Q: What does PBEsol give for Ba4Sr2O5N in P1 (middle pair)?
A: The shortest N–N distance is 5.219 Å.